Simulation summary

r2SCAN run on Ni6InSn (P-6m2, no. 187) (remark: the magnetic order is undecided) finished: largest atomic moment = 0.09 μB, magnetisation = 0.05 T, size of the spin polarisation at Fermi level = 54 %, lead of parallel spins over the best other order = 0.0 meV per magnetic atom
r2SCAN run on RbGdSe2 (R-3m, no. 166) finished: largest atomic moment = 6.99 μB, magnetisation = 0.00 T, lead of parallel spins over the best other order = -2 meV per magnetic atom
r2SCAN run on EuGa2H8 (P-1) finished: largest atomic moment = 6.73 μB, magnetisation = 0.66 T, lead of parallel spins over the best other order = 2 meV per magnetic atom
r2SCAN+U run on Fe4V3O12 (P1, no. 1) finished: largest atomic moment = 3.91 μB, magnetisation = 1.00 T, lead of parallel spins over the best other order = -56.9 meV per magnetic atom
r2SCAN run on V5InC4 (R-3m, no. 166) finished: largest atomic moment = 0.26 μB, magnetisation = 0.09 T, size of the spin polarisation at Fermi level = 31 %, lead of parallel spins over the best other order = 2 meV per magnetic atom
r2SCAN+U run on LiV4O5 (Pm, no. 6) (remark: the magnetic order is undecided) finished: largest atomic moment = 2.09 μB, magnetisation = 0.00 T, size of the spin polarisation at Fermi level = 0.0 %, lead of parallel spins over the best other order = -231.7 meV per magnetic atom
r2SCAN+rVV10 run on AgCr2S4 (R3m, no. 160) (remark: the magnetic order is undecided) finished: largest atomic moment = 2.62 μB, magnetisation = 0.47 T, size of the spin polarisation at Fermi level = 93 %, lead of parallel spins over the best other order = 1 meV per magnetic atom
r2SCAN run on Sc4CSb2 (I4/mmm, no. 139) finished: largest atomic moment = 0.18 μB, magnetisation = 0.10 T, size of the spin polarisation at Fermi level = 30 %, lead of parallel spins over the best other order = 3 meV per magnetic atom
r2SCAN run on TiVMo2C4 (P-3m1, no. 164) finished: largest atomic moment = 0.62 μB, magnetisation = 0.00 T, size of the spin polarisation at Fermi level = 0.0 %, lead of parallel spins over the best other order = -2 meV per magnetic atom
r2SCAN+U run on Mn2GeO6 (P42/mnm) finished: largest atomic moment = 2.54 μB, magnetisation = 0.00 T, lead of parallel spins over the best other order = -18.3 meV per magnetic atom
r2SCAN+U run on LiFePdF6 (R3, no. 146) finished: largest atomic moment = 4.03 μB, magnetisation = 0.31 T, lead of parallel spins over the best other order = 39 meV per magnetic atom
PBE run on B2 ZrCo finished: largest atomic moment = 1.07 μB, magnetisation = 0.33 T, size of the spin polarisation at Fermi level = 48 %, lead of parallel spins over the best other order = 16 meV per magnetic atom
r2SCAN+U run on LiFe2O2(BO3) (P2/m, no. 10) finished: largest atomic moment = 3.99 μB, magnetisation = 0.00 T, lead of parallel spins over the best other order = -113 meV per magnetic atom
r2SCAN run on Li2Mn5Al5 (P4/mmm, no. 123) finished: largest atomic moment = 3.57 μB, magnetisation = 0.25 T, size of the spin polarisation at Fermi level = 16 %
r2SCAN+U+rVV10 run on Fe7Ti9O24 (P1, no. 1) (remark: the magnetic order is undecided) finished: largest atomic moment = 3.41 μB, magnetisation = 0.00 T, lead of parallel spins over the best other order = -3 meV per magnetic atom
r2SCAN+U run on Mn2TiRuO6 (P-1, no. 2) finished: largest atomic moment = 4.06 μB, magnetisation = 0.86 T, size of the spin polarisation at Fermi level = 100 %, lead of parallel spins over the best other order = 7.5 meV per magnetic atom
r2SCAN run on Cu3Ga4AlO12 (R3) (remark: the magnetic order is undecided) finished: largest atomic moment = 1.03 μB, magnetisation = 0.12 T, lead of parallel spins over the best other order = -3.6 meV per magnetic atom
r2SCAN+U+rVV10 run on PbFe4As10O22 (P-1, no. 2) finished: largest atomic moment = 4.02 μB, magnetisation = 0.00 T, lead of parallel spins over the best other order = -17 meV per magnetic atom
r2SCAN run on Zn3MnS4 (P3m1) finished: largest atomic moment = 4.10 μB, magnetisation = 0.00 T, lead of parallel spins over the best other order = -132 meV per magnetic atom
PBE+U run on NiMnO(AsO4) (C2/c, no. 15) finished: largest atomic moment = 3.50 μB, magnetisation = 0.00 T, lead of parallel spins over the best other order = -5 meV per magnetic atom
r2SCAN run on Fe6Co6Ni4H5 (R3m, no. 160) finished: largest atomic moment = 2.69 μB, magnetisation = 1.80 T, size of the spin polarisation at Fermi level = 59 %, lead of parallel spins over the best other order = 41 meV per magnetic atom
r2SCAN+U run on KMnVO4 (R3c) finished: largest atomic moment = 3.96 μB, magnetisation = 0.00 T, lead of parallel spins over the best other order = -5.6 meV per magnetic atom
r2SCAN+U run on NaSrFeIrO6 (P21) finished: largest atomic moment = 3.87 μB, magnetisation = 0.00 T, lead of parallel spins over the best other order = -37 meV per magnetic atom
PBE run on NaGdF4 (I41/amd, no. 141) finished: largest atomic moment = 6.83 μB, magnetisation = 0.00 T, lead of parallel spins over the best other order = 0.0 meV per magnetic atom